{"compound": "gas-phase ligand exchange NbH3Cp2 + AlCl3 → NbH2Cp2Cl + AlHCl2", "method": "ωB97X-D3(BJ)", "length of the newly formed Nb–Cl bond in the first product [Å]": 2.50, "Mayer bond order of the new Nb-Cl bond in the first product": 0.84, "Hirshfeld partial charge on the Nb atom of the first product [e]": 0.50, "r(Al–H) for the bond formed in the second product [Å]": 1.56, "Al–H Mayer bond order in the second product (new bond)": 0.96, "Hirshfeld charge at the Al center of the second product [e]": 0.54}